Simulation summary

When ordered Al1.5Ga0.5O3 (Pc) is calculated with HSE06, the energy of mixing from Ga2O3 and Al2O3 in the Pbcn structure is 3.232 meV/atom.